Simulation summary

diamond cubic Si [Fd-3m], Ti on Si's site, charge -1, spin 1/2, about D2d symmetry, nucleus: Si with 4 Si at 2.33 to 2.36 Å, 3.89 Å from the atom with the most spin, mean of 8 alike by HSE06 (remark: sensitive to the k-mesh; the isotropic part lacks core polarization) => ²⁹Si principal hyperfine coupling constant (smallest in magnitude) -21.9 MHz, middle principal silicon-29 HFC value by magnitude -22.0 MHz, largest-magnitude principal value of the ²⁹Si hyperfine tensor -23.9 MHz